{"formula": "HfRh₆Si₄", "sg": "No. 187", "xc": "vdW-DF3-opt2", "near-Fermi-level density of states (DOS, window half-width ≈ 0.4 eV) [states/eV per atom]": 0.407}
{"formula": "ZnAl₂SnN₄", "sg": "No. 6", "case": "In incorporated on the Sn sublattice (In_Sn), 1 out of 4", "xc": "LDA", "remark": "doubtful: it includes the strain energy of another functional's geometry", "energy of substitution [eV]": 1.1}
{"formula": "ScTi₃(001) surface", "sg": "No. 59", "case": "slab thickness = 5.2 Å", "xc": "r²SCAN", "surface energy [J/m²]": 1.7}
{"formula": "MoCoP", "sg": "No. 62", "case": "neutral P vacancy (V_P), 24-site supercell", "xc": "HSE06", "near-Fermi-level density of states (DOS, window half-width ≈ 0.4 eV) [states/eV per atom]": 0.403}
{"formula": "La₃Pd₂Si₂N₃", "sg": "No. 139", "case": "Ga incorporated on the Si sublattice (Ga_Si), 1 out of 10", "xc": "MACE-MPA-0 (machine-learned potential)", "energy of substitution [eV]": 0.9}
{"formula": "La₂MnNiO₆(010) surface", "sg": "No. 14", "case": "slab thickness = 8.1 Å", "xc": "PBEsol", "highest spin moment of any atom [μ_B]": 2.606}
{"formula": "Pt₂Ni₁₂Ge₇", "sg": "No. 174", "case": "In incorporated on the Ge sublattice (In_Ge) (site 1 of 3), 1 out of 14", "xc": "PBEsol", "near-Fermi-level density of states (DOS, window half-width ≈ 0.4 eV) [states/eV per atom]": 0.577}
{"formula": "BaIr₂Sn₂(100) surface", "sg": "No. 139", "case": "slab thickness = 4.4 Å", "xc": "optB88-vdW", "near-Fermi-level density of states (DOS, window half-width ≈ 0.2 eV) [states/eV per atom]": 0.751}
{"formula": "MgPt₃O₈", "sg": "No. 166", "case": "ultrathin sheet, 2L", "xc": "rVV10", "remark": "doubtful", "electron work function [eV]": 7.5}
{"formula": "La₂IrRhB₂N₂", "sg": "No. 115", "xc": "r²SCAN", "E_f [eV atom⁻¹]": -1.3}
{"formula": "Sn₂GeS₃Se₃", "sg": "No. 156", "xc": "r²SCAN+rVV10", "calculated largest spacing between adjacent energy levels near the Fermi level [eV]": 0.436, "calculated energy gap between occupied and unoccupied states [eV]": 0.436}
{"formula": "MgCd₇Te₈", "sg": "No. 42", "case": "As incorporated on the Te sublattice (As_Te) (site 1 of 4), 1 out of 24", "xc": "r²SCAN", "a-axis lattice constant [Å]": 9.233, "b-axis lattice constant [Å]": 18.41, "cell length c [Å]": 13.07, "⟨dNN⟩ (dopant site, 4-fold coordination) [Å]": 2.595, "ΔV_atom/V_atom [%]": -0.990}